Calculated properties

optB88-vdW predicts that GeSi$_6$C (Amm2, #38) has an electronic density of states near the Fermi level (within about 0.2 eV) of 0.077 states/eV per atom.